Computed values

GGA-PBEsol run on Σ3 (112)[1-10] symmetric tilt grain boundary in rock-salt MgO (remark: from thin grains and few k-points, so it can be tenths of an eV off) finished: highest occupied level relative to the bulk VBM = 0.22 eV, lowest unoccupied level relative to the bulk conduction band minimum = -1.02 eV
r²SCAN run on m-ZrO2 (101) twin boundary (remark: from thin grains and few k-points, so it can be tenths of an eV off; a lower structure may exist) finished: highest occupied level relative to the bulk VBM = -0.03 eV, lowest unoccupied level relative to the bulk conduction band minimum = 0.16 eV
r²SCAN run on Σ41 (443)[1-10] symmetric tilt grain boundary in diamond-cubic Si (remark: from thin grains and few k-points, so it can be tenths of an eV off; the cell has a built-in field) finished: highest occupied level relative to the bulk VBM = -0.05 eV, lowest unoccupied level relative to the bulk conduction band minimum = -0.03 eV
r²SCAN run on symmetric (101)[010] tilt boundary of a rutile SnO2 bicrystal (remark: from thin grains and few k-points, so it can be tenths of an eV off) finished: highest occupied level relative to the bulk VBM = -0.07 eV, lowest unoccupied level relative to the bulk conduction band minimum = -0.03 eV
GGA-PBEsol run on the (10-11) twin boundary in corundum Al2O3 (remark: from thin grains and few k-points, so it can be tenths of an eV off; the two grains' band edges are offset, which narrows the gap; a lower structure may exist) finished: highest occupied level relative to the bulk VBM = 0.37 eV, lowest unoccupied level relative to the bulk conduction band minimum = -0.13 eV
r²SCAN run on Σ59 (553)[1-10] symmetric tilt grain boundary in diamond-cubic Ge (remark: from thin grains and few k-points, so it can be tenths of an eV off; may depend on the cell's size) finished: highest occupied level relative to the bulk VBM = -0.08 eV, lowest unoccupied level relative to the bulk conduction band minimum = -0.25 eV
GGA-PBEsol run on symmetric (111)[1-10] tilt boundary of a rutile TiO2 bicrystal (remark: from thin grains and few k-points, so it can be tenths of an eV off; the two grains' band edges are offset, which narrows the gap; may depend on the cell's size) finished: highest occupied level relative to the bulk VBM = -0.13 eV, lowest unoccupied level relative to the bulk conduction band minimum = 0.08 eV
r²SCAN run on m-HfO2 (101) twin boundary (remark: from thin grains and few k-points, so it can be tenths of an eV off) finished: highest occupied level relative to the bulk VBM = -0.02 eV, lowest unoccupied level relative to the bulk conduction band minimum = 0.15 eV